{"compound": "V2AuSn", "space_group": "I4/mmm", "method": "DFT (r2SCAN)", "maximum ρλ over the transport axes [×10⁻¹⁶ Ω m²]": 21.0}